DFT results

InGaZnO₄ (amorphous), Ga atom (neighbours O at 1.85, 1.86 and 1.87 Å; nearest metal Zn at 2.87 Å; 3.91 Å from the defect) with the most spin in its sphere at an O vacancy (charge +1; the missing O was bonded to 2 Ga and 1 Zn; nearest metals Ga at 2.3 Å, Zn at 2.7 Å, Ga at 3.2 Å, Ga at 3.3 Å and Zn at 3.5 Å) by LAK on r²SCAN geometries (remark: a learned potential made the glass; this form is never the stable one in HSE06) → s-channel spin population in the atom's projector augmented-wave sphere 0.071 electrons, spin-up minus spin-down p occupancy of the atom's PAW sphere 0.095 electrons, d contribution to the atomic spin moment inside the PAW sphere 0.005 electrons